First-principles data

crystal  system  functional  remark  result
non-crystalline InGaZnO4 formed by cooling at 270 kelvin per picosecond  O atom (neighbours Zn at 2.05 Å (which has 4 O), In at 2.13 Å (5 O), In at 2.14 Å (5 O), In at 2.24 Å (5 O)), melt-quench model no. 8, without defects  HSE06 ΔSCF on r2SCAN geometries  not checked against measurements; a learned potential made the glass  core-level O 1s binding-energy shift (relative to its element's mean in the defect-free film) 0.79 eV
amorphous InGaZnO4 with an amorphous SiO2 overlayer (model #2)  O atom (bonded to 2 Si at 1.63 to 1.64 Å with an angle of 116°; 2.7 Å into the amorphous SiO2 from the interface) in a stack  PBEsol ΔSCF on HSE06 geometries  atoms' shifts narrowly missed their lab check; one small model of the interface; includes this model's interface dipole  core-level O 1s binding-energy shift (relative to the mean line inside the amorphous InGaZnO4) 1.47 eV; initial-state part of the O 1s shift (relative to the mean line inside the amorphous InGaZnO4) -0.12 eV; final-state (screening) part of the O 1s shift (relative to the mean line inside the amorphous InGaZnO4) 1.59 eV
hydroxylated monoclinic HfO2(-111), with 2.3 terminal OH and 2.3 bridging OH per nm²  O atom (bonded to C and Hf) of intact adsorbed Hf(OMe)4, coverage 0.76 per nm²  PBEsol ΔSCF on r2SCAN+rVV10 geometries  not checked against measurements; a bond of the surface opens  core-level O 1s binding-energy shift (relative to O bonded to C and Hf in gaseous Hf(OMe)4) -0.31 eV
α-cristobalite SiO2 (101) with silanol number αOH = 4.9 nm⁻² (single silanols)  O atom (in Cl3H2HfO2Y; bonded to 2 H and Y) of the adsorbed product of the step Y-O-H* + HfCl4 → Y-O-HfCl3* + HCl (earlier: YCp3 binds at O-H and loses Cp as CpH, then H2O replaces the grafted group's Cp with OH, releasing CpH (twice)), coverage 0.61 × 10¹⁴ cm⁻²  PBEsol ΔSCF on r2SCAN+rVV10 geometries  not checked against measurements; one OH had gained or lost an atom beforehand, which the equation doesn't show; the product may have lower forms  core-level O 1s binding-energy shift (relative to O bonded to 2 H in gaseous H2O) -0.15 eV
amorphous phase of In-Ga-Zn-O with 2:1:1 cation stoichiometry  O atom (neighbours Ga at 1.90 Å (which has 4 O), In at 2.06 Å (4 O), In at 2.14 Å (6 O); 2.94 Å from the defect) at an O vacancy holding one H (charge +1; as H on metal; the missing O was bonded to 1 In, 1 Ga and 1 Zn; nearest metals Ga at 1.8 Å, In at 2.3 Å, Zn at 2.6 Å, Ga at 3.3 Å and Zn at 3.5 Å)  LAK ΔSCF on r2SCAN geometries  not checked against measurements; a learned potential made the glass; without the cell's charged background, about 0.2 eV higher per unit of positive charge  core-level O 1s binding-energy shift (relative to its element's mean in the defect-free film) 0.12 eV
a-Al2O3/a-InGa3Zn2O8 stack  O atom (bonded to 1 Ga at 1.90 Å, 2 Zn at 1.97 Å and 1 In at 2.20 Å; 5.8 Å into the amorphous InGa3Zn2O8 from the interface) in a stack  r2SCAN ΔSCF on HSE06 geometries  atoms' shifts narrowly missed their lab check; one small model of the interface  core-level O 1s binding-energy shift (relative to the mean line inside the amorphous InGa3Zn2O8) -0.15 eV
SiO2 on Si(001) under 1.5% biaxial tension  O atom (bonded to 2 Si at 1.63 to 1.64 Å with an angle of 133°; 2.5 Å from the defect's centre; 2.8 Å into the amorphous SiO2 from the interface) at an O vacancy (charge 0; 2.6 Å into the amorphous SiO2 from the interface) in a stack  r2SCAN ΔSCF on HSE06 geometries  atoms' shifts narrowly missed their lab check; one small model of the interface  core-level O 1s binding-energy shift (relative to the same atom without the defect) -0.33 eV
monoclinic ZrO2  substitutional Ru impurity at the Zr site (Ru_Zr), charge -2, atom: O with 3 Zr at 2.07 to 2.13 Å, 2.9 Å from the defect  r2SCAN ΔSCF  such values missed their lab check  core-level O 1s binding-energy shift (relative to the same site in the perfect crystal) -1.00 eV; core-level O 1s binding-energy shift (relative to the mean over O's sites in the perfect crystal) -0.78 eV; initial-state part of the O 1s shift (relative to the same site in the perfect crystal) -0.94 eV; final-state (screening) part of the O 1s shift (relative to the same site in the perfect crystal) -0.06 eV